Crystal, Symmetry, System, Theory, Result, measured
Be3Zn3S4Te2, P3m1, -1.5% biaxial strain in the (0001) plane, r²SCANh, calculated minimum direct band gap 2.400 eV, -
15R-SiC, -, +0.8% uniaxial strain along [1-100], hybrid DFT (HSE06), calculated minimum direct band gap 4.270 eV, "unstrained SiC (cubic, F-43m): smallest direct gap = 6.0 eV (300 K)"
RbKOsO2F4, Cm, at 12 GPa, DFT (LDA), calculated minimum direct band gap 1.166 eV, -
SrB2S4, R-3, -, DFT (r2SCAN), calculated minimum direct band gap 3.345 eV, -
K2AuCuSe2, C2/m, -, DFT (r2SCAN), calculated minimum direct band gap 1.708 eV, -
B4As3P, P-43m, -, hybrid DFT (HSE06), calculated minimum direct band gap 2.130 eV, -
CAl4Cl6O, R3m, -, HSEsol, calculated minimum direct band gap 3.298 eV, -
C16H4Cl4N4, P-1, at 0.5 GPa, HSE06+D3, calculated minimum direct band gap 2.365 eV, -
SnGe4S3Te2, R3m, +1.6% biaxial strain in the (0001) plane, DFT (r2SCAN), calculated minimum direct band gap 0.698 eV, -
Cd2Zn2S3Se, P3m1, -, HSE03, calculated minimum direct band gap 2.137 eV, -
Ca6MoWO12, R-3, -, r²SCAN0, calculated minimum direct band gap 5.165 eV, -
C6H8Cl2N2Pd, P2/c, +1% biaxial strain in the (010) plane, B3LYP, calculated minimum direct band gap 3.400 eV, -
CdSiCl6, R-3, -, hybrid DFT (HSE06), calculated minimum direct band gap 3.808 eV, -
RbZn2Br5, C2, -, DFT (r2SCAN), calculated minimum direct band gap 4.082 eV, -
MgSnO2, Imma, -, HSE06+D3, calculated minimum direct band gap 2.748 eV, -
RaP2O6, P-31m, on the lattice of RaAs2O6, M05, calculated minimum direct band gap 6.431 eV, -
LaBiIn2O6, P-6m2, -, r²SCANh, calculated minimum direct band gap 3.381 eV, -
AlSn2TaO6, Fm-3m, -, hybrid DFT (HSE06), calculated minimum direct band gap 2.782 eV; median energy of optical transitions 6.335 eV, -
ZrS3, Cmcm, +1% uniaxial strain along [001], DFT (LDA), calculated minimum direct band gap 0.901 eV, "unstrained ZrS3 (ZrSe3 type, P21/m): smallest direct gap = 2.57 eV (single crystal, E perpendicular to b, optical absorption)"
Cl, Cmce, -, HSE06+D3, calculated minimum direct band gap 4.404 eV; structural energy difference relative to the P21/c form -6.31 meV atom⁻¹, -
C6F4I2, P21/c, at 2 GPa, HSE06+D3, calculated minimum direct band gap 4.029 eV, -
K2CO3, P21/m, on the lattice of Ag2CO3, DFT (LDA), calculated minimum direct band gap 4.987 eV, -
rhombohedral Al4C3, -, +1.2% shear strain between [1-100] and [11-20], DFT (PBEsol), calculated minimum direct band gap 1.914 eV, -
BiAs7S12, Pm, -, HSE06+D3(BJ), calculated minimum direct band gap 1.672 eV, -